First-principles data

TlCu3O4 (space group #123); r²SCAN+U+rVV10; maximum local magnetic moment 0.62 μ_B; μ_0M_s 0.00 T; Fermi-level spin polarization magnitude 0.00 %; energy advantage of parallel spin alignment over the best alternative arrangement -189 meV per magnetic atom